Computed values

Crystal; Symmetry; Case; Functional; Remark; Highest zone-center phonon frequency [cm-1]
Ca2HfTiSb4; P2/m, no. 10; -; MACE-MPA-0 (machine-learned potential); without LO-TO splitting; 193
Pd4InGaAl4; C2/m, no. 12; P = 6 GPa; PBEsol; without LO-TO splitting; 358
Co3PtGeSi3; R3, no. 146; -; PET-OMat-S (machine-learned potential); without LO-TO splitting; 379
In5AlP6; R3; -; PBEsol; without LO-TO splitting; 398
RhAgCu2; Pmm2, no. 25; -; PBEsol; without LO-TO splitting; 238
RbIn2BiI6; R3, no. 146; -; r2SCAN; without LO-TO splitting; 106
CsCdYF6; P312, no. 149; -; PET-MAD-S 1.6 (machine-learned potential); without LO-TO splitting; 451
Li2TeI6; P-31m, no. 162; -; MACE-MPA-0+D3(BJ) (machine-learned potential); without LO-TO splitting; 226
InGa4Sb5; R3m, no. 160; -; r2SCAN; without LO-TO splitting; 221
ZnCdSSe; Cm, no. 8; P = 1.5 GPa; PBEsol; without LO-TO splitting; 310
Be2SrAs2; P-3m1, no. 164; -; HSE06; without LO-TO splitting; 474
KGaC2O6; R-3, no. 148; -; vdW-DF2; without LO-TO splitting; 1297